First-principles data

BaSrTi2O6 (space group Fm-3m) by PBEsol (remark: doubtful: the cell and its end members may not have kept one structure) → excess enthalpy over a mechanical mixture of I4/mcm SrTiO3 and I4/mcm BaTiO3 6.226 meV atom⁻¹